rev-vdW-DF2 gives Rh$_3$InGaS$_2$ in R$\bar{3}$m (remark: doubtful: the cell and its end members may not have kept one structure) an energy of mixing ΔE$_{mix}$ (reference states: Rh$_3$In$_2$S$_2$ and Rh$_3$Ga$_2$S$_2$, both in space group R$\bar{3}$m) of 4.145 meV atom⁻¹.